First-principles data

DFT-HSE06 run on regular Si atom (as a self-trapping site) near the interface of SiO2 on Si3N4, 2.4 Å into the amorphous Si3N4 from interface 1, at a site bonded to 4 N (remark: one site in one model; this method missed its lab check) finished: transition level above valence band of amorphous Si3N4 (0/-1) = 3.37 eV, transition level below conduction band of amorphous Si3N4 (0/-1) = 1.08 eV, transition level above valence band of amorphous SiO2 (0/-1) = 5.79 eV, transition level below conduction band of amorphous SiO2 (0/-1) = 1.69 eV
DFT-HSE06 run on an Al vacancy near the interface of Si3N4 on the polar faces of Al0.25Ga0.75N, 1.4 Å into the Al0.25Ga0.75N from interface 2, the N face, (000-1), of Al0.25Ga0.75N against Si3N4, at a site bonded to 4 N (remark: one site in one model; includes a wider rearrangement of the stack; this method missed its lab check) finished: transition level above valence band of amorphous Si3N4 (+1/-1) = 1.51 eV, transition level below conduction band of amorphous Si3N4 (+1/-1) = 2.94 eV